tetragonal YZnSbO(100) surface (P4/nmm, tetragonal), 8.1 Å slab by DFT (PBEsol) => surface energy 0.80 J/m²
monoclinic ordered KTe<sub>0.5</sub>Se<sub>1.5</sub>(001) surface (P2<sub>1</sub>/c, monoclinic), 6.3 Å slab by PET-OMAD-S (machine-learned potential) => surface energy 0.11 J/m²
Zr2TiNbN4 (P4mm), (110) surface, 11.1 Å film by DFT (PBEsol) => surface energy 1.38 J/m²
tetragonal Zr<sub>2</sub>Ni<sub>2</sub>GaSb(110) surface (I-42d, tetragonal), 4.2 Å slab by DFT (PBEsol) (remark: doubtful: the gap is so narrow that the bands may be crossed or inverted) => calculated smallest direct gap 0.098 eV
orthorhombic TaNbNi(100) surface (Fddd, orthorhombic), 7.5 Å slab by DFT (PBEsol) => work function 4.40 eV
hexagonal La<sub>3</sub>HfBi<sub>5</sub> (P6<sub>3</sub>/mcm, hexagonal), lead replacing bismuth (7-fold site), 5% Pb doping by DFT (r2SCAN) (remark: doubtful: the k-mesh, or the interpolation on it, may be too coarse) => lattice constant a 9.854 Å, lattice constant c 6.564 Å
monoclinic ordered Cd<sub>0.4</sub>Zn<sub>0.6</sub>Te (Cm, monoclinic), neutral hydrogen at an interstitial site, supercell size: 30 atoms by r²SCAN+rVV10 => net spin moment of the cell 1 μB, largest spin moment on one atom 0.424 μB
orthorhombic Mg<sub>8</sub>PdAu<sub>2</sub>(001) surface (Immm, orthorhombic), 18.7 Å slab by DFT-LDA (remark: doubtful: it includes the strain energy of another functional's geometry) => surface energy 1.06 J/m²